Calculated properties

crystal	symmetry	system	functional	result
β-beryllium oxide	-	-	r2SCAN	energy relative to the zinc blende structure 7.45 meV/atom
EuB$_2$	#139	lattice parameters set to EuC$_2$ values	PET-OMat-S (machine-learned potential)	lowest optical phonon at the zone centre (negative if imaginary) -200.8 cm⁻¹